Computed values

formula, case, functional, remark, ⁶⁷Zn NQCC (C_Q) [MHz], quadrupolar asymmetry parameter η_Q
a-InGaZnO4 cooled at a rate of 3 × 10¹² K/s, "Zn atom (bonded to 4 O at 1.95 to 2.06 Å), pristine structure from quench run 5", r2SCAN, "such values missed their lab check; a learned potential made the glass; the sign means little, as η is near 1", 13.6, 0.91